Computed values

Co (space group P6₃/mmc, No. 194), randomly distributed substitutional Si on Co sites, 12.0 per 100 host sites, ferromagnetic initial configuration by LDA on PBEsol geometries => density of states at the Fermi level 1.0 states/(eV atom)
the product complex of the gas-phase silylation Cu(Me-amd) + SiH4 → Cu(SiH3) + HMe-amd, singlet; HMe-amd: N,N'-dimethylacetamidine, Me-amd: N,N'-dimethylacetamidinate by ωB97X-D3(BJ) => separation of the hydrogen and nitrogen atoms between which the reaction forms a bond 1.00 angstrom, Mayer bond order of the new H–N bond made by the reaction 0.98
HfZrO4 (space group Pc), Sr on Hf's site next to interstitial H, polar orthorhombic phase, Hf and Zr in alternate (001) planes, charge -3, C1 symmetry, atom: the defect's H, with 1 Zr, 1 Hf, 4 O and 1 Sr as neighbours by r²SCAN => largest principal self-force constant with all other atoms frozen 7.90 eV/Å², self-force constant along the middle principal axis with the rest of the lattice frozen 5.56 eV/Å², minimum principal value of the onsite force-constant tensor Φii (all other atoms clamped) 4.46 eV/Å², harmonic zero-point energy difference (H minus D) 68 meV
fluorine-assisted activation H₂* + F* → HF* + H* on Mo(110) precovered with 7.1 F per nm², 1.12 nm² surface supercell by rev-vdW-DF2 (remark: this method missed its lab check on clean surfaces' barriers; the layer rearranges into a higher form than its reference, and a lower one may exist; an adsorbed state may be short-lived) => reverse barrier referenced to the products adsorbed separately 0.43 eV
Si(111) with one H bonded to every outermost Si atom, etch step (*Si)SiCl3 + HCl(g) → *SiH + SiCl4(g) (HCl breaking the last Si-Si back bond), surface unit cell of 1.15 nm² by transition-state theory on HSE06-D3(BJ)//r2SCAN+rVV10 (remark: r2SCAN+rVV10 missed its lab check on barriers) => log10 of the reaction rate per free site (s⁻¹) from the gas at 1 Torr and 25 °C -31.0, log10 of the reaction rate per free site (s⁻¹) from the gas at 1 Torr and 250 °C -16.6, log10 of the reaction rate per free site (s⁻¹) from the gas at 1 Torr and 600 °C -8.8, log10 of the kinetic constant in s⁻¹ for the adsorbed molecule passing over the barrier at 25 °C -25.5, log10 of the kinetic constant in s⁻¹ for the adsorbed molecule passing over the barrier at 250 °C -9.7
unmodified ruthenium (0001), ordered monolayer of the phosphonic acid C2H7O3P (R-PO(OH)2 → RPO3H* + ½ H2, R = ethyl) by BEEF-vdW on rev-vdW-DF2 geometries (remark: this kind of calculation missed its lab check) => molecular areal density of lowest energy per molecule (candidates 3.17, 3.97 and 4.54) 3.97 molecules/nm²
model ruthenium native oxide, disordered RuO₂ on Ru(0001), OH density 3.8 per nm², reaction [C6H6N]* + Ru(tmm)(CO)3 → [C6H6N]Ru(tmm)(CO)2* + CO (Ru(tmm)(CO)3 = tricarbonyl(trimethylenemethane)ruthenium) at a full inhibitor layer of aniline (bound by aniline + OH* → C6H6N* + H2O; 3.8 per nm²), less one molecule per cell,, 1.57 nm² surface unit cell by rev-vdW-DF2//r2SCAN+rVV10 (remark: not checked against measurements; a spectator ligand has slipped on or left its metal; from a constrained structure, not a true saddle; its electronic state is in doubt; one patch of a glass that a learned potential made; the true top may be higher) => transition-state energy relative to the separated reactants 2.07 eV, ETS − EIS, with the adsorbed state as initial state (IS) 2.85 eV
gaseous TiF4(NMe3)⁻, doublet, anion of: tetrafluoro(trimethylamine)titanium by ωB97X-D3(BJ) => Ti Hirshfeld charge 0.39 e, Hirshfeld q_min(F) -0.39 e, most positive fluorine Hirshfeld atomic charge -0.34 e, Hirshfeld charge on the trimethylamine ligand 0.03 e, Hirshfeld ρs(Ti) 0.89, lowest Hirshfeld spin population on a single F atom 0.01
a-HfF₄, reaction Hf* + 4 F* + 4 Hhfac(g) → Hf vacancy + Hf(hfac)4(g) + 4 HF(g) at a top Hf atom (originally bonded to 6 F), surface unit cell of 1.39 nm² by r2SCAN+rVV10 (remark: this method missed its lab check on which materials etch; one site of one small amorphous model) => overall reaction energy per atom removed 2.27 eV
InGaZnO₄ in a low-density amorphous state at 5.53 g/cm³, 24 In atoms, sample 4, generated by quenching, no defect introduced by HSE06 on r2SCAN geometries (remark: such values missed their lab check, which had only other elements; a learned potential made the glass) => mean absolute ¹¹⁵In quadrupolar coupling constant C_Q over all sites 239 MHz, site-averaged magnitude of the ¹¹⁵In NMR quadrupolar coupling C_Q (16 sites with 5 O in the first coordination shell) 248 MHz, site-averaged magnitude of the ¹¹⁵In NMR quadrupolar coupling C_Q (8 sites with 6 O in the first coordination shell) 222 MHz
Ta(HN(CH3)2)N adsorbed on N-terminated ε-TaN(10-11) by rev-vdW-DF2 => d(Ta_ads–N_surf), shortest 2.18 angstrom, minimum Ta-Ta bond length between adsorbate and surface 2.67 angstrom, d(N_ads–Ta_surf), shortest 2.06 angstrom, maximum Ta–N bond distance in the adsorbate 2.27 angstrom, internal C-N bond length of the adsorbate 1.48 angstrom
Hf₀.₅Zr₀.₅O₂:Co (Pca2₁, 3.12% cation-site substitution, 1.56% of O sites vacant for charge balance), zero stress, one Zr₁₆Hf₁₅CoO₆₃ special quasirandom structure (SQS) by r2SCAN+rVV10 => CN_eff(O) 3.4, mean interatomic distance from O to its bonded neighbors 2.134 angstrom
wz-GaN with Si and compensating vacancies on 12.5% and 4.17% of the cation lattice sites, respectively, zero stress, one Ga₄₀Si₆N₄₈ special quasirandom structure (SQS) by r²SCAN (remark: not checked against measurements) => longitudinal bulk acoustic wave velocity along the c axis, open circuit 8.24 km/s
NH₂/NH₃-terminated AlN(0001), with NH₂ on 3/4 and NH₃ on 1/4 of the topmost Al atoms, (cyclopentadienyl)trimethoxohafnium adsorbed, 1.00 nm² surface unit cell by r2SCAN+rVV10 (remark: the polar slab has an unscreened field) => shortest adsorbate–surface Hf–H distance (Hf of the adsorbate, H of the surface) 3.31 angstrom, Bader net charge of the adsorbate -0.01 e
gaseous IrH(NH2)Cl3 by ωB97M-V//ωB97X-D3(BJ) (remark: a ground state's spin is unsure; strong spin-orbit coupling is left out) => S–T gap (E_triplet − E_singlet) 2.9 kJ/mol
a-In–Ga–Zn–O with cation ratio In:Ga:Zn = 4:2:3, O atom (neighbours Zn at 1.89 Å (which has 4 O), Zn at 1.96 Å (4 O), In at 2.05 Å (4 O), In at 2.62 Å (6 O); 1.84 Å from the defect) at an O vacancy (charge +2; the missing O was bonded to 2 In, 1 Ga and 1 Zn; nearest metals Zn at 2.0 Å, In at 2.2 Å, Ga at 2.3 Å, In at 2.6 Å and Zn at 3.1 Å), broadened by 1 eV, energy scale aligned to the experimental peak of ZnO by r2SCAN with half a core hole (remark: such values missed their lab check; a learned potential made the glass) => E_onset (O K-edge, σ = 0.25 Mb) 531.12 eV, O K-edge absorption centroid position in the 528–548 eV window 538.35 eV, location of the 1st of 3 maxima in the O K-edge absorption cross-section 534.2 eV, absorption peak position E_peak at the O K edge (peak 2 of 3) 536.1 eV, hν at O K-edge XAS peak 3 of 3 539.6 eV
GaN, gallium-on-nitrogen antisite (Ga_N), lowest-energy structure taken separately for each charge by r²SCAN (remark: not checked against measurements) => (0/-) thermodynamic transition level above the valence band edge 2.15 eV, d(ET − EV)/dp, 0/-1 level 8 meV/GPa, rate of change with pressure of EC − ET for the (0/-1) level 27 meV/GPa
amorphous In-Ga-Zn oxide (In:Ga:Zn = 1:1:4), O atom (bonded to 1 In and 2 Ga; 2.61 Å from the defect) at interstitial H (charge -1; as H on metal; nearest metals Ga at 1.5 Å, In at 2.3 Å, Zn at 2.5 Å, Zn at 2.5 Å and Zn at 3.1 Å) by LAK on r2SCAN geometries (remark: such values missed their lab check; a learned potential made the glass; usually not the lowest form at this charge; includes a lasting rearrangement of the glass) => oxygen-17 quadrupolar coupling C_Q 4.71 MHz
gaseous ZnCl(NH2), name: amidochlorozinc by ωB97X-D3(BJ) => zero-point vibrational energy 0.705 eV, lowest harmonic frequency 133 cm-1, highest harmonic vibrational frequency 3671 cm-1
H-atom loss on electron ionization of gaseous MgH(OH) (products: Mg(OH)⁺ + H + 2 e⁻) by CCSD(T)//ωB97X-D3(BJ) (remark: not checked against measurements) => 0 K thermochemical limit for the reaction 10.35 eV
superlattice of alternating (111) layers of perovskite SrTiO₃ and SrHfO₃, 1 cation layers alternating with 1, no applied stress, P21/c space group by DD-PBE0 on r2SCAN+rVV10 geometries (remark: not checked against measurements) => calculated band gap 4.6 eV
Ir (space group Fm-3m, No. 225), freestanding 1.11-nm-thick (111)-oriented thin film, thickness of 5 atomic planes by r²SCAN (remark: its moments are unsure) => density of states at the Fermi level 1.01 states/(eV atom)
water-induced Si–Ge bond scission in aqueous SiH(GeH₃)(SiH₃)-GeH₃ (a molecular model of SiGe), extra explicit H2O: 3, medium: pure water, mechanism: associative by ωB97M-V/SMD//B3LYP-D4 (remark: this method missed its lab check; rough, as its top isn't a saddle; ωB97M-V's barriers for Ge and SiGe are far above those from measured etch rates) => ΔG‡ at 25 °C (maximum rise in G from the reactants or any prior minimum) 121.3 kJ/mol, log10 of the reaction rate per bond in 1/s from the Eyring equation for pure water at 25 °C -8.5
a-In–Ga–Zn–O with cation ratio In:Ga:Zn = 1:1:2, O atom (bonded to 2 In and 1 Ga; 2.47 Å from the defect) at an O vacancy (charge 0; the missing O was bonded to 1 In and 2 Ga; nearest metals Ga at 1.5 Å, Ga at 1.6 Å, In at 2.3 Å, Zn at 3.1 Å and Ga at 3.4 Å) by HSE06 on r2SCAN geometries (remark: such values missed their lab check; a learned potential made the glass; the sign means little, as η is near 1) => oxygen-17 quadrupolar coupling C_Q 5.43 MHz
the transition state of the gas-phase abstraction WOCl4 + H → WOCl3 + HCl, doublet path by ωB97X-D3(BJ) => bond-breaking W···Cl distance 2.28 angstrom, Mayer bond order (MBO) of the W–Cl bond being broken 1.07, bond-forming H···Cl distance 2.28 angstrom, H–Cl Mayer bond order (forming bond) 0.07
4H-SiC, carbon-nitrogen pair (C_Si–N_C), 4H polytype, charge +1, on the Si site with 4 C at 1.88 to 1.89 Å and the C site with 4 Si at 1.88 to 1.90 Å, atom: Si with 1 N at 1.78 Å and 3 C at 1.87 to 1.89 Å, 1.8 Å from the defect by r²SCAN => net Bader charge on Si in the ground state 2.82 e, Bader charge difference Δq of Si (defective minus pristine crystal) 0.08 e
B in place of one Co atom 1.9 Å below the Co/Si-terminated CoSi2(110) surface by r2SCAN+rVV10 on rescaled rev-vdW-DF2 geometries (remark: the same calculation in rev-vdW-DF2 missed its lab check on pure metals) => substitutional formation energy E_f (μ_B from gaseous BH₃ minus 3/2 H₂, μ_Co from ferromagnetic solid Co) 0.19 eV, energy of segregation from the corresponding site 3.8 Å deep to this site (negative if favorable) -0.30 eV
gas-phase reaction Al(NHMe)3 → Al(NHMe)2 + NHMe by a collision-limit estimate on CCSD(T)//PBE0-D3(BJ) (remark: not checked against measurements) => log₁₀ of the upper-bound high-pressure-limit rate coefficient in s⁻¹ at 200 °C -25.9, log₁₀ of the upper-bound high-pressure-limit rate coefficient in s⁻¹ at 300 °C -18.0, log₁₀ of the upper-bound high-pressure-limit rate coefficient in s⁻¹ at 400 °C -12.5
monoclinic HfO2 (space group P21/c), La on Hf's site next to a vacancy of O, charge +1, on the O site with 3 Hf at 2.04 to 2.14 Å, atom: O with 2 Hf at 1.99 to 2.09 Å and 1 La at 2.21 Å, 2.2 Å from the defect by HSE06 ΔSCF on r2SCAN geometries (remark: such values missed their lab check) => O 1s core-level shift relative to the same site in the perfect crystal -0.20 eV, ΔEB(O 1s) relative to the perfect-crystal O site average -0.45 eV
Ge, nitrogen-tin pair (N_Ge–Sn_Ge), using measured cell parameters, net charge +1 by r²SCAN => average net Bader charge of 3 germanium atoms at a distance of 2.7 Å from the defect centre 0.37 e, average net Bader charge of 3 germanium atoms at a distance of 3.3 Å from the defect centre -0.10 e, average net Bader charge of 5 germanium atoms at a distance of 4.0 Å from the defect centre -0.01 e, average net Bader charge of 3 germanium atoms at a distance of 4.8 Å from the defect centre -0.01 e
gas-phase ion-pair formation e⁻ + Ti(SMe)4 → Ti(SMe)3⁺ + SMe⁻ + e⁻ by PBE0-D3(BJ)//ωB97X-D3(BJ) (remark: not checked against measurements) => 0 K thermochemical limit for the reaction 8.18 eV
the aqueous reaction HF + Ga(OH)2(OGa(OH)2(H2O))(H2O) → GaF(OH)2(H2O) + Ga(OH)3(H2O), undissociated molecules at 1 mol/L in pure water, no explicit solvent by PBE0-D3(BJ)/SMD//B3LYP-D4 (remark: checked against only a few measurements; the continuum hydrates HF too weakly) => ΔG at 25 °C 2.7 kJ/mol